Calculated properties

Calculations on surface-bound NH on the (100) facet of rhodium (1.16 nm² of surface per periodic cell) with optB88-vdW//rev-vdW-DF2 yield an adsorbate formation energy averaged over the layer, 0.9 nm⁻², with chemical potentials set by NH3(g) and H2(g) of -0.44 eV, an adsorbate formation energy averaged over the layer, 3.4 nm⁻², with chemical potentials set by NH3(g) and H2(g) of -0.42 eV, an adsorbate formation energy averaged over the layer, 5.2 nm⁻², with chemical potentials set by NH3(g) and H2(g) of -0.31 eV and an adsorbate formation energy averaged over the layer, 6.9 nm⁻², with chemical potentials set by NH3(g) and H2(g) of -0.26 eV.

With r2SCAN on HSE06 geometries, we obtain for F on N's site next to In on Ga's site in wurtzite GaN (P63mc) (charge +1, spin 1/2, about Cs symmetry, nucleus: Ga with 4 N at 1.93 to 1.95 Å, 3.26 Å from the atom with the most spin, mean of 2 alike) (remark: this charge is never the stable one; the sign means little, as η is near 1) a nuclear quadrupole coupling constant (NQCC) of gallium-69 of 3.73 MHz.

Calculations on the point defect Sn_Zr in baddeleyite (ZrO2) with DD-RSH-CAM (remark: a further charge may be stable) yield a highest stable charge q of 0.00 e and a minimum stable charge q_min of -2 e.

With HSE06, we obtain for the (V_La–F_O) defect complex in rhombohedral perovskite LaAlO3 (ground-state configuration in each charge state) (remark: rough, as the host's stress is far from linear; the supercell may bias an open shell's anisotropy; not checked against measurements) a minimum principal component of the elastic dipole tensor for q = 0 (positive = expansive) of -0.8 eV, a median of the three elastic dipole tensor eigenvalues for the defect with charge 0 (positive when the crystal tends to expand) of -0.1 eV and a largest eigenvalue of the defect force-dipole tensor at charge 0 (positive when the defect expands the lattice) of 1.1 eV.

With PBEsol, we obtain for the band of the O-H stretch of OH bonded to Si (one mode per cell) at the reacting site before the step O-SiMe3* + WF6 → O-WF5* + SiMe3F (earlier: SiMe3(NMe2) binds at O-H and loses NMe2 as HNMe2) on α-cristobalite SiO2(101) with a single-silanol density of 4.9 nm⁻² (cell covering 1.6 square nanometres) a ⟨d⟩ of the stretching bonds of 0.975 Å.

Calculations on gaseous MgH(OEt) (name: ethoxohydridomagnesium) with binary-encounter-Bethe (BEB) theory on G0W0 levels//ωB97X-D3(BJ) (remark: not checked against measurements) yield a total cross section for ionization by electron impact at 10 eV of 0.0432 Å², a total cross section for ionization by electron impact at 12 eV of 0.701 Å², a total cross section for ionization by electron impact at 15 eV of 2.12 Å², a total cross section for ionization by electron impact at 20 eV of 4.75 Å², a total cross section for ionization by electron impact at 30 eV of 8.24 Å² and a total cross section for ionization by electron impact at 50 eV of 10.8 Å².

With r2SCAN (VASP), we obtain for Hf_Au at the (111) CTB in Au (Fm-3m) a Bader charge of Hf at the site nearest the fault plane of 2.0 e, a distance from Hf on the site closest to the fault plane to its nearest Au neighbor of 2.890 Å, an off-center displacement of Hf at the site closest to the fault plane of 0.00 Å, a hafnium Bader net charge away from the fault (bulk-like site) of 2.0 e, a shortest Hf–Au bond length far from the fault of 2.890 Å and an off-site shift Δr(Hf) at a site remote from the fault of 0.00 Å.

Calculations on oxygen vacancy near the a-ZrO2/a-SiO2 interface (d = 0.6 Å from interface 2 into a-ZrO2, first shell 1 Si / 2 Zr) with HSE06 (remark: one site in one model) yield a net magnetic moment (spin only) in charge state -1 of 1 Bohr magnetons, a min. Si-Zr distance across vacancy (charge state -1) of 3.10 Å and a maximum Hirshfeld spin moment on a single atom (Zr), charge state -1 of 0.42 Bohr magnetons.